Calculations on the reaction O-H* + SiMe2(NMe2)2 → O-SiMe(NMe2)2* + CH4 (first ligand exchange) on hydroxylated (101) surface of α-cristobalite SiO2, 4.9 OH nm⁻², all single silanols (1.63 nm² cell) with r2SCAN+rVV10 (remark: this method missed its lab check on barriers) yield an activation barrier (from the adsorbed state) of 2.03 eV, a transition-state energy (relative to the separated reactants) of 1.04 eV, a reverse barrier (from the adsorbed products) of 3.18 eV and an overall barrier (largest rise from any state to a later one, desorption included) of 2.03 eV.
With optB88-vdW//r2SCAN+rVV10, we obtain for the reaction [S]* + Mo(C6H6)2 → [S]Mo(C6H6)* + C6H6 at a full inhibitor layer of butanethiol (bound by BuSH → C4H9* + S* + ½ H2; 2.7 per nm²) on clean tungsten (110) surface (1.48 nm² cell) (remark: not checked against measurements; an unconfirmed saddle) an activation barrier (from the adsorbed state) of 2.38 eV.
Calculations on the reaction GeH2* → Ge* + H2(g) (elimination from an adsorbed fragment; the group's H leaves with one of its own H atoms) bridging neighbouring atoms of two dimers in one row (Ge and Ge) on otherwise bare Ge(001)-(2×1) (2.56 nm² cell) with r2SCAN+rVV10 (remark: not checked against measurements; a higher saddle may lie on the way; other bonds change too; the surface rearranged as it relaxed) yield an activation barrier of 1.39 eV and a reverse barrier (from the adsorbed products) of 0.23 eV.
Calculations on the reaction Cl* + H* → HCl(g) (recombinative desorption) at neighbouring atoms of two dimers in one row (Si-Cl and Si-H) on Si(001)-2×1 with H background coverage around the reaction site and one Ge atom just beneath that site (2.36 nm² cell) with HSE06-D3(BJ)//r2SCAN+rVV10 (remark: r2SCAN+rVV10 missed its lab check on barriers; the products lie above the transition state) yield an activation barrier of 2.97 eV and an overall barrier (largest rise from any state to a later one, desorption included) of 3.17 eV.
Calculations on the etch step *IrF4 + *F → IrF5(g) (the Ir is an adatom, and takes F from the terrace) on Ir(111) with 8.8 F per nm² on its terrace (1.02 nm² cell) with r2SCAN+rVV10 (remark: not checked against measurements; its electronic state is in doubt) yield an activation barrier (from the start of the path) of 0.66 eV and a reverse barrier (from the adsorbed products) of 0.17 eV.
Calculations on the reaction SiH4(g) + Cl* → H* + SiH3Cl(g) (exchange with a surface group; the two bonds swap partners) at a surface Si atom that is rebonded to a step on Si(001)-(2×1):Cl with rebonded SB steps (4.73 nm² cell) with ωB97M-V//r2SCAN+rVV10 (remark: not checked against measurements) yield an activation barrier (from the adsorbed state) of 1.76 eV, a transition-state energy (relative to the separated reactants) of 1.42 eV, a reverse barrier (from the adsorbed products) of 1.67 eV and an overall barrier (largest rise from any state to a later one, desorption included) of 1.76 eV.
With r2SCAN+rVV10, we obtain for the etch step CH3Cl(g) → CH3 (on 1 O) + Cl (on 2 Zn) (CH3Cl breaking its C-Cl bond) on bare (10-10)-oriented wurtzite ZnO surface (1.34 nm² cell) (remark: not checked against measurements) an activation barrier (from the adsorbed state) of 1.19 eV, a transition-state energy (relative to the separated reactants) of 0.41 eV and a reverse barrier of 2.04 eV.
With rev-vdW-DF2//r2SCAN+rVV10, we obtain for the reaction [C5H7O2]* + Ru(chd)(CO)3 → [C5H7O2]Ru(chd)(CO)2* + CO (Ru(chd)(CO)3 = tricarbonyl(1,3-cyclohexadiene)ruthenium) at a full inhibitor layer of acetylacetone (enol) (bound by Hacac → C5H7O2* + ½ H2; 3.4 per nm²) on pristine (100) surface of TiN (1.78 nm² cell) (remark: not checked against measurements; a structure isn't fully relaxed; from a constrained structure, not a true saddle; its electronic state is in doubt) an activation barrier (from the adsorbed state) of 5.82 eV.